First-principles data

[r2SCAN+rVV10] bare (0001) face of ruthenium, RuO4 adsorbed on a full inhibitor layer of benzaldehyde (bound by benzaldehyde → C7H5O* + ½ H2; 2.5 per nm²), 1.57 nm² of surface per supercell (remark: not checked against measurements): molecular adsorption energy (negative if bound) = -1.98 eV
[transition-state theory on rev-vdW-DF2//r2SCAN+rVV10] OH-terminated wz-CoO(0001), 5.7 bridge-bonded OH per nm², a model for cobalt's native oxide, reaction O-H* + Ru(tmm)(CO)3 → O-Ru(CO)3(tmm·H)* (Ru(tmm)(CO)3 = tricarbonyl(trimethylenemethane)ruthenium) at a full inhibitor layer of 3-hexyne (bound by hexyne + H* → C6H11*; 2.8 per nm²), at a gas pressure of 10 Pa, in a 1.40 nm² simulation cell (remark: not checked against measurements; from a constrained structure, not a true saddle; the final products' energy is unknown; this method nearly closes the oxide's gap; with estimated vibrations): log10 of the net rate per site in s⁻¹, ignoring competing reactions (150 °C) = -42.0, log10 of the net rate per site in s⁻¹, ignoring competing reactions (250 °C) = -34.1, log10 of the net rate per site in s⁻¹, ignoring competing reactions (350 °C) = -28.7